Calculated properties

compound & space group & system & method & near-Fermi-level density of states (DOS, window half-width ≈ 0.4 eV) [states/eV per atom] \\
\hline
Pd9Cu2Zn & P4/mmm & Cd substituting for Zn, 1 in 4 & hybrid DFT (HSE06) & 0.655 \\
HfTiGa2 & P4/mmm & W on the Hf site (W(Hf)), on 1 of 8 sublattice sites & DFT (r2SCAN) & 0.567 \\